| formula | symmetry | system | theory | largest spin moment on one atom [μB] |
|---|---|---|---|---|
| MoTiMn<sub>2</sub>O<sub>7</sub> | Cm, #8 | same cell size and shape as Mn<sub>2</sub>GeMoO<sub>7</sub> | PBEsol+U | 4.520 |